Calculated properties

When a sheet of Hf6S10TeSe is calculated with PET-MAD-S 1.6 (machine-learned potential), the E_form is -1.72 eV atom⁻¹.

When Ba2ZnBiSb (Ima2) is calculated with PET-OMAD-S (machine-learned potential), the E_form is -0.81 eV atom⁻¹.

We ran revPBE on monoclinic WGeSi (No. 12) (remark: doubtful: it includes the strain energy of another functional's geometry) and found that its E_form is -0.07 eV atom⁻¹.

We ran SevenNet-l3i5 (machine-learned potential) on Ba3Mg2ZnB3O9F3 (R3) and found that its E_form is -2.85 eV atom⁻¹.

When monoclinic SnHfCl8 (No. 3) is calculated with PBE+D3(BJ), the E_form is -1.48 eV atom⁻¹.

When VP2O7 (P21) is calculated with DFT (r2SCAN), the E_form is -2.43 eV atom⁻¹.

When trigonal PdRb2C2 (No. 164) is calculated with DFT-PBEsol, the E_form is 0.08 eV atom⁻¹.

We ran WC on Ca3Ag3Sb2As (P-62m) and found that its E_form is -0.77 eV atom⁻¹.

We ran DFT-PBE on β-TaNO (No. 14) and found that its E_form is -1.93 eV atom⁻¹.

When BaPb3S2O10 (Cm) is calculated with DFT-PBEsol (remark: doubtful: it includes the strain energy of another functional's geometry), the E_form is -1.74 eV atom⁻¹.

When hexagonal InTe (No. 187) is calculated with optB86b-vdW (remark: doubtful: it includes the strain energy of another functional's geometry), the E_form is -0.28 eV atom⁻¹. As measured, InTe (I4/mcm) has a formation enthalpy of -17.2 kcal/mol (298 K).

When tetragonal TiZr3O8 (No. 121) is calculated with DFT (r2SCAN), the E_form is -3.63 eV atom⁻¹.

We ran PET-OMat-S (machine-learned potential) on monoclinic Pt4SiGe3 (No. 6) and found that its E_form is -0.51 eV atom⁻¹.

We ran PBEsol+D3 on monoclinic Al2Ga3In5Sb10 (No. 6) (remark: doubtful: it includes the strain energy of another functional's geometry) and found that its E_form is -0.08 eV atom⁻¹.

When rhombohedral TiHfAlCuO6 (No. 146) is calculated with BLYP, the E_form is -2.81 eV atom⁻¹.

We ran DFT-PBE on hexagonal CoTiGe (No. 189) and found that its E_form is -0.59 eV atom⁻¹.

We ran rev-vdW-DF2 on rhombohedral W4SeS7 (No. 160) (remark: doubtful: it includes the strain energy of another functional's geometry) and found that its E_form is -0.99 eV atom⁻¹.

We ran DFT-PBEsol on tetragonal Al2NiRh (No. 123) and found that its E_form is -0.87 eV atom⁻¹.

We ran MACE-MPA-0 (machine-learned potential) on monoclinic NiRuSi2 (No. 4) and found that its E_form is -0.57 eV atom⁻¹.

When tetragonal Cd4Ag5Mg (No. 123) is calculated with DFT (r2SCAN), the E_form is -0.09 eV atom⁻¹.

We ran DFT-PBE on cubic K4BrCl3 (No. 229) and found that its E_form is -1.88 eV atom⁻¹.

We ran PET-MAD-S 1.6 (machine-learned potential) on cubic ZrB12 (No. 225) and found that its E_form is -0.24 eV atom⁻¹.

We ran DFT (r2SCAN) on rhombohedral Co9WNb2 (No. 160) (remark: doubtful: it includes the strain energy of another functional's geometry) and found that its E_form is 0.05 eV atom⁻¹.

When LuInGaAlO6 (Cm) is calculated with PBE+D3(BJ) (remark: doubtful: it includes the strain energy of another functional's geometry), the E_form is -2.46 eV atom⁻¹.